Relaxed structures from a DFT study of the gas-phase protolysis SiBr4 + CH3CH2OH → SiBr3OCH2CH3 + HBr

They can include metastable forms and fragments. Learned potentials proposed many of the starting structures.

A free molecule (3 Br, 2 C, 5 H, 1 O and 1 Si atoms, singlet), relaxed in ωB97X-D3(BJ):
12
pbc="F F F"
C 1.676 -0.223 1.043
H 1.821 -0.561 2.081
H 2.097 0.789 0.943
H 2.23 -0.898 0.374
C 0.201 -0.224 0.699
H -0.229 -1.235 0.796
H -0.363 0.452 1.365
O 0.04 0.221 -0.657
Si -1.38 0.368 -1.403
Br -2.672 1.788 -0.342
Br -0.995 1.081 -3.423
Br -2.426 -1.558 -1.477
